crystal	case	theory	remark	E_bind (> 0 if bound) relative to interstitial F 3.8 Å into amorphous SiO2, E_F at VBM (a-InGaZnO4) [eV]
F-decorated O vacancy near the interface of amorphous SiO2 on amorphous InGaZnO4	5.6 Å into the amorphous SiO2 from interface 1	HSE06	one site in one model; a lower state of another sort isn't counted; not checked against measurements	3.29